Task: estimate the r2SCAN meta-GGA result for orthorhombic Sr<sub>2</sub>GeO<sub>3</sub> [Pbcn].
Answer: formation energy per atom -2.6 eV per atom